Computed values

B3LYP-D4/C-PCM predicts that TS2 (Zr–O bond cleavage, ZrO<sub>2</sub> model cluster ZrF<sub>3</sub>-OZr(OH)<sub>3</sub>, aqueous HF + H<sub>3</sub>O⁺ etchant) (3 further explicit waters, etchant at 1 mol/L, its parts already together, a path on which the metal first binds the new group; at this point: Zr-O breaks) has a zirconium–oxygen separation along the bond to the leaving group of 3.065 Å and an imaginary frequency magnitude of 71 1/cm.

B3LYP-D4/C-PCM gives Int-1 on the aqueous F⁻ pathway breaking the Zr-O bond of the cluster Zr(OH)<sub>3</sub>-OZr(OH)<sub>3</sub> (model of ZrO<sub>2</sub>) (1 further explicit water, etchant at 1 mol/L, a path on which the metal first binds the new group; at this point: with the bond whole and a new group other than water on the metal) a zirconium–oxygen separation along the bond to the leaving group of 1.988 Å, a Zr–F distance to the incoming group of 2.037 Å and an angle between the newly formed bond and the leaving-group bond of 96 degrees.